Computed values

When AgHg2GaTe4 (I-4) is calculated with MACE-MPA-0 (machine-learned potential), the elastic constant C44 is 19.17 GPa, the Poisson's ratio (Hill average) is 0.331, the longitudinal speed of sound in a polycrystal is 2.818 km/s, the transverse speed of sound in a polycrystal is 1.415 km/s and the elastic Debye temperature is 145.1 K.

We ran r2SCAN on Na2LiWO3H3 (R3) and found that its mean electron effective mass is 3.33 electron masses.

We ran r2SCAN on the sodium scandium bismuth oxide NaSc2BiO6 (R3) (remark: doubtful) and found that its hole mass (harmonic mean over directions) is 4.904 m_e.

We ran WC on Fe3Al intermetallic (Fm-3m) and found that its computed band gap is 0.00 eV. Experimentally, it has a band gap of 0 eV (metallic, no gap).

We ran PBEsol0 on the indium gallium magnesium oxide InGaMgO4 (R3m) (-0.8% biaxial strain in the (0001) plane) and found that its computed band gap is 4.40 eV.

We ran r2SCAN on MnFe2Ni intermetallic (P4/mmm) (+1.6% biaxial strain in the (001) plane, other dimensions held) and found that its density of states within about 0.2 eV of the Fermi level is 0.696 states/eV per atom, its mean Fermi velocity is 3.292 10⁵ m/s, its spin polarisation near the Fermi level is -57.65 % and its largest spin moment on one atom is 3.556 μB.

We ran MS-B86bl on the ytterbium manganese antimonide YbMnSb2 (P4/nmm) (spins up-up-down-down) (remark: 4f moments left out) and found that its net magnetic moment is 0.00 μB per atom.

When the vanadium tungsten germanide VWGe (P4/nmm) is calculated with PBEsol, the formation energy is -0.01 eV per atom.